{"compound": "[VO₂F₂]⁻(aq)", "system": "tetrahedral, singlet", "method": "ωB97M-V/SMD//B3LYP-D4 with no outer waters", "Wiberg bond order from V to F": 0.63, "Wiberg bond order from V to oxo": 1.77}
{"compound": "aqueous oxidation of the Si-P bond of SiH2(OH)-PH2 (a cluster model of phosphorus-doped silicon) by HO2⁻", "system": "3 further explicit waters, etchant at 1 mol/L, multistep oxidation", "method": "LC-ωPBE-D3(BJ)/SMD//B3LYP-D4", "remark": "this method missed its lab check", "Gibbs energy barrier at 25 °C (largest rise from the reactants or any minimum reached first) [kJ/mol]": 74.4, "log10 of the Eyring rate per bond in s⁻¹ (25 °C, 1 mol/L of etchant)": -0.2}
{"compound": "interstitial H atom near the interface of a Si₄O₅N₂ layer on Si(001)", "system": "0.4 Å into the Si from interface 2, bonded to 1 Si at charge +1, bonded to 1 Si at charge -1", "method": "r2SCAN meta-GGA", "remark": "one site in one model; the same calculation in HSE06 missed its lab check", "transition level above valence band of Si (+1/0) [eV]": 0.49}
{"compound": "cubic iridium", "space_group": "Fm-3m", "system": "substitutional S on the Ir site at the 1/2⟨110⟩ edge dislocation, Burgers vector 1/2⟨110⟩, line along ⟨112⟩, glide plane (111), one defect per 9.4 Å of line", "method": "DFT (PBEsol)", "distance from S to its nearest atom (at the core) [Å]": 2.24, "Löwdin charge of S (at the core) [e]": 0.15, "distance of its best site from the core's centre [Å]": 2.1, "excess Voronoi volume of its best site in the clean core [%]": 5.8}